[RPBE ΔSCF on r²SCAN+rVV10 geometries] pristine C54 TiSi2(001), surface Ti atom (bonded to H and 8 Si; 0.1 Å above the adsorbate-free surface's top heavy atom) beside intact adsorbed SiH4, coverage 0.64 × 10¹⁴ cm⁻² (remark: its lab check passed, but had no case like this; the thin slab distorts; the surface is metastable, as it has a lower form; its calibration, in a metal, may not carry over): Ti 2p3/2 core-level binding energy relative to EF (calibrated against one experimental peak) = 453.94 eV
[RPBE ΔSCF on r²SCAN+rVV10 geometries] bare TiN(100) surface, surface Ti atom (bonded to 5 N, and to O of the adsorbate; 0.1 Å below the adsorbate-free surface's top heavy atom) beside intact adsorbed BuOH, coverage 0.86 × 10¹⁴ cm⁻² (remark: its lab check passed, but had no case like this; its calibration, in a metal, may not carry over): Ti 2p3/2 core-level binding energy relative to EF (calibrated against one experimental peak) = 454.88 eV
[PBEsol ΔSCF on r²SCAN geometries] amorphous HfO2 capacitor with Ti3AlC(001) electrodes, Ti atom (bonded to 2 C at 2.08 Å and 3 Al at 2.82 to 3.12 Å; 2.2 Å into the electrode from the electrode's outer plane) in a stack (remark: atoms' shifts narrowly missed their lab check; one small model of the interface; the stack's own moments are left out): Ti 2p3/2 core-level binding energy referenced to EF and calibrated against one experimental peak = 454.46 eV, Ti 2p binding energy shift relative to the average peak position in the electrode interior = -0.16 eV, initial-state component of the titanium 2p chemical shift from the mean peak position inside the electrode = -0.17 eV, final-state component of the Ti 2p CLS (vs. mean line in the electrode interior) = 0.01 eV
[r²SCAN ΔSCF] monoclinic HfO2(010) sandwiched between TiN(001) electrodes, Ti atom (bonded to 5 N at 1.97 to 2.15 Å; in the electrode's outer plane) in a stack (remark: atoms' shifts narrowly missed their lab check; one small model of the interface; the stack has a lower, rebuilt form): Ti 2p3/2 core-level binding energy referenced to EF and calibrated against one experimental peak = 455.07 eV, Ti 2p binding energy shift relative to the average peak position in the electrode interior = -0.02 eV
[HSE06 ΔSCF on r²SCAN+rVV10 geometries] low-cristobalite SiO2 (101) facet terminated by single silanols at 4.9/nm², Ti atom (in Cl3H2HfO3Ti; bonded to 2 O and 3 Cl) of the adsorbed product of the step Hf-O-H* + TiCl4 → Hf-O-TiCl3* + HCl (earlier: HfCl4 binds at O-H and loses Cl as HCl, then H2O replaces the grafted group's Cl with OH, releasing HCl (three times)), coverage 0.61 × 10¹⁴ cm⁻² (remark: its lab check passed, but had no case like this; its calibration, in a metal, may not carry over; the product may have lower forms; less sure for a transition metal in a compound): Ti 2p3/2 binding energy (referenced to the vacuum level of the adsorbate-free surface, calibrated to one measured line) = 463.99 eV
[r²SCAN ΔSCF on r²SCAN+rVV10 geometries] hydroxylated anatase TiO2(001), with 4.7 terminal OH per nm², surface Ti atom (bonded to 5 O, and to O of the adsorbate; 1.5 Å below the adsorbate-free surface's top heavy atom) beside the adsorbed product of the step O-H* + MoO2Cl2 → O-MoO2Cl* + HCl, coverage 0.78 per nm² (remark: its lab check passed, but had no case like this; the real surface's full reconstruction is left out; its calibration, in a metal, may not carry over; the product may have lower forms; less sure for a transition metal in a compound): Ti 2p3/2 binding energy (referenced to the vacuum level of the adsorbate-free surface, calibrated to one measured line) = 463.36 eV
[PBEsol ΔSCF on r²SCAN geometries] a-HfO2/a-SiO2 between TiN(001) electrodes with 1.7 extra O atoms per nm², Ti atom (bonded to 5 N at 1.91 to 2.21 Å; 2.0 Å from the defect's centre; in the electrode's outer plane against the amorphous HfO2) at an O vacancy (2.1 Å into the amorphous HfO2 from the electrode's outer plane) in a stack (remark: atoms' shifts narrowly missed their lab check; one small model of the interface; includes a wider rearrangement of the stack; atoms move off their sites): Ti 2p3/2 core-level binding energy referenced to EF and calibrated against one experimental peak = 455.74 eV, Ti 2p core-level shift relative to the mean binding energy inside the defect-free electrode = 0.17 eV, initial-state (IS) core-level shift ΔEIS of Ti 2p, with the mean binding energy inside the electrode of the defect-free system taken as zero = -0.07 eV, final-state contribution to the Ti 2p core-level shift relative to the mean line inside the electrode without the defect = 0.24 eV
[r²SCAN ΔSCF on r²SCAN+rVV10 geometries] gaseous dichlorobis(cyclopentadienyl)titanium (TiCp2Cl2), Ti atom (bonded to 2 Cl and 10 C), isolated molecule (remark: its calibration, in a metal, may not carry over; less sure for a transition metal in a compound): EB(Ti 2p3/2) (E_vac = 0, calibrated to one experimental line) = 462.41 eV
[LAK ΔSCF on r²SCAN geometries] metal-insulator-metal stack (amorphous ZrO2, TiN(001) electrodes, O excess of 5.2 atoms/nm²), mean line of the regular Ti atoms inside the electrode in a stack (remark: one small model of the interface): Ti 2p3/2 core-level binding energy referenced to EF and calibrated against one experimental peak = 454.96 eV